DFT results

Ba3HfNb2O9 in P4/mmm, No. 123 by SevenNet-l3i5 (machine-learned potential) → K0 162 GPa
PtSi in P6_3mc, No. 186 by DFT-PBE → K0 102 GPa
VSi5C6 in P3m1 by PET-OMat-S (machine-learned potential) → K0 205 GPa
Mg3GeO4 in Cmmm by DFT-PBE → K0 139 GPa